Calculated properties

* MnAgGa (space group P63/mmc): PET-OMat-S (machine-learned potential) frequency of the lowest Γ-point optical mode (negative values denote imaginary frequencies) 30.62 cm^-1
* Ru2Si (space group P-62m): r²SCAN frequency of the lowest Γ-point optical mode (negative values denote imaginary frequencies) 88.61 cm^-1